Simulation summary

Hf5ZrSe8 in P1 was studied in PET-MAD-S 1.6 (machine-learned potential), where its formation energy equals -1.4 eV per atom.
Within r2SCAN meta-GGA, Mo2Ni in I4/mcm is found to have a formation energy of 0.1 eV per atom.
Within HSE06 hybrid DFT, ditin trisulfide in R-3 (remark: doubtful: it includes the strain energy of another functional's geometry) is found to have a formation energy of -0.3 eV per atom. Measurements on Sn2S3 (Pnma) find a formation enthalpy of -263.59 kJ/mol (298 K).
CrRh2 in I4/mmm was studied in MS-PBEl (remark: doubtful: it includes the strain energy of another functional's geometry), where its formation energy equals 0.0 eV per atom.